{"formula": "LuAlN2", "sg": "I4_1/amd", "xc": "PET-OMat-S (machine-learned potential)", "volume [Å³/atom]": 11.2}
{"formula": "HZO (HfZrO4)", "sg": "P-4m2", "case": "-0.8% (001) biaxial strain", "xc": "GGA-PBEsol", "strain normal to the (001) plane [%]": 0.357}
{"formula": "TaNb2WRu2", "sg": "P4mm", "case": "-0.75% biaxial strain in the (110) plane", "xc": "SevenNet-l3i5 (machine-learned potential)", "volume [Å³/atom]": 16.4}
{"formula": "SnSi3", "sg": "P3m1", "case": "ε = +3.6% along [1-100], all other strain components zero", "xc": "PET-MAD-S 1.6 (machine-learned potential)", "remark": "without LO-TO splitting", "highest zone-center phonon [cm-1]": 456}